First-principles data

[DFT (r2SCAN)] Ca2Ga4Si5O18 in Cccm: magnetic moment = 0.00 μB per atom
[DFT (r2SCAN)] LiCu6 in R-3, No. 148: magnetic moment = 0.00 μB per atom
[hybrid DFT (HSE06)] CuCd2AlS4 in Cm, No. 8: magnetic moment = 0.00 μB per atom
[vdW-DF3-opt2] Ta2Sn in I4/mmm, No. 139: magnetic moment = 0.00 μB per atom
[DFT (PBEsol)] Ga2Te3 in Cc, No. 9: magnetic moment = 0.00 μB per atom
[DFT (r2SCAN)] YPdSi in Pmmn, No. 59: magnetic moment = 0.00 μB per atom
[DFT (r2SCAN)] InGa3Te4 in P63mc, No. 186: magnetic moment = 0.00 μB per atom
[r2SCANh] MgInGaO4 in R3m, No. 160: magnetic moment = 0.00 μB per atom
[hybrid DFT (HSE06)] CaInON in Pca21: magnetic moment = 0.00 μB per atom
[DFT (PBEsol)] ScRu2B3 in Cmcm, No. 63: magnetic moment = 0.00 μB per atom
[DFT (PBEsol)] Co8Ge in I4/mmm, No. 139: magnetic moment = 1.24 μB per atom
[r2SCAN+U] Na5Cu3(HAsO4)(AsO4)3 in P1, No. 1: magnetic moment = 0.00 μB per atom
[hybrid DFT (HSE06)] ZrTaO4 in C2/m, No. 12: magnetic moment = 0.00 μB per atom
[DFT (r2SCAN)] Pd5GaBi in P4/mmm: magnetic moment = 0.00 μB per atom
[r2SCAN+U] TlMoF4 in C2/c, No. 15: magnetic moment = 0.00 μB per atom
[vdW-DF-cx] α-GeSe in Pnma, No. 62: magnetic moment = 0.00 μB per atom
[DFT (r2SCAN)] TiVSnC in P63mc, No. 186 (remark: the magnetic order is undecided): magnetic moment = 0.00 μB per atom
[r2SCAN+rVV10] Cu2B2SeS3 in C2: magnetic moment = 0.00 μB per atom
[rev-vdW-DF2] Cu2Zn in P-3m1, No. 164: magnetic moment = 0.00 μB per atom
[HSEsol] BaLaCuTe3 in Pnma, No. 62: magnetic moment = 0.00 μB per atom
[DFT (r2SCAN)] Ga2AlAsSe3 in P1, No. 1: magnetic moment = 0.00 μB per atom
[DFT (r2SCAN)] Fe3GaAl in R-3m, No. 166: magnetic moment = 1.29 μB per atom
[r2SCAN+U] Rb2NiO2 in I4/mmm, No. 139: magnetic moment = 0.00 μB per atom
[vdW-DF3-opt2] PbAuO2 in P-1, No. 2: magnetic moment = 0.00 μB per atom
[DFT (r2SCAN)] alpha-ThNi2P2: magnetic moment = 0.00 μB per atom
[DFT (r2SCAN)] Ca3GaN3 in C2/m: magnetic moment = 0.00 μB per atom
[r2SCAN+rVV10] Tm2C2Te in C2/m, No. 12 (remark: 4f moments left out): magnetic moment = 0.00 μB per atom
[DFT (r2SCAN)] La2Pd3Si in R-3m, No. 166: magnetic moment = 0.00 μB per atom
[DFT (r2SCAN)] Pr4IrAl in F-43m, No. 216 (remark: 4f moments left out): magnetic moment = 0.00 μB per atom
[DFT (r2SCAN)] SrTa8O14 in Pbam: magnetic moment = 0.00 μB per atom
[DFT (r2SCAN)] BiSc3(BO3)4 in R32, No. 155: magnetic moment = 0.00 μB per atom
[DFT (r2SCAN)] TiCu4Ag in F-43m, No. 216: magnetic moment = 0.00 μB per atom